First-principles data

Crystal; System; Functional; Remark; Result
CuAu (101) on top of cuprous oxide (111); -; r2SCAN+rVV10; this method failed a lab check: a work of adhesion's change between two substrates; "work of separation 1.80 J/m²; work of adhesion (at most twice the metal's surface energy) 1.80 J/m²"
monoclinic Pd7Se2 (001)/cubic ScPt3 (100) interface; -; r2SCAN+rVV10; -; "work of separation 3.63 J/m²; shortest distance across 2.72 Å; contact potential 0.05 eV"
P-4m2 InGaP2(001) [zincblende (100)] on I-42d MgGeP2(001); -; r2SCAN+rVV10 with HSE06 band edges; not checked against measurements; "valence offset (film less substrate) 0.30 eV; conduction offset (film less substrate) 0.00 eV"
monoclinic zirconium tritelluride (001) contact to orthorhombic antimony selenide (100); -; r2SCAN+rVV10 with HSE06 band edges; this method failed a lab check: a barrier's change between two metals on one substrate; "electron barrier 0.88 eV; hole barrier 0.46 eV"
WNi4 on a N-terminated diamond (001) substrate; -; r2SCAN with HSE06 band edges; this method failed its lab check; "electron barrier 2.51 eV; hole barrier 2.79 eV"
Fe3Si on amorphous ZrO2; -; r2SCAN; a learned potential made the glass; "work function of the parted electrode 4.219 eV; unrelaxed work of separation 1.807 J/m²"
Fm-3m Pt(111) on Pm-3m HfIr3(111); -; r2SCAN+rVV10; -; "work of separation 5.24 J/m²; shortest distance across 2.72 Å; contact potential 0.94 eV"
interfacial As-site P in the Al0.25Ga0.75As/GaAs(001) heterostructure; 1.56 × 10¹⁴ atoms per square centimeter; HSE06; -; "energy relative to the main interface site (in place of As, in the interior of GaAs) 0.03 eV; energy relative to the main interface site (in place of As, in the second atomic layer of GaAs) 0.03 eV; energy relative to the main interface site (in place of As, in the first atomic layer of Al0.25Ga0.75As) 0.00 eV; energy relative to the main interface site (in place of As, in the interior of Al0.25Ga0.75As) 0.00 eV"
Nb3Pt on a diamond (001) substrate; -; r2SCAN; -; interface energy 3.58 J/m²
gallium arsenide/Si0.03125Ge0.90625Sn0.0625, strained to Ge (110); -; HSE06 with spin–orbit coupling; -; "hole barrier from the first layer into the second -0.685 eV; calculated first layer's gap 1.306 eV; calculated second layer's gap 0.537 eV"
cubic trimolybdenum silicide (100)/trirutile magnesium bismuthate (100) interface; -; r2SCAN+rVV10; -; "shortest distance across 1.79 Å; interface dipole -1.65 eV"
amorphous Ta0.9Al0.1O2.06N0.23/4H-SiC heterojunction; -; r2SCAN; a learned potential made the glass; "insulator density 6.798 g/cm³; insulator's optical permittivity 4.043"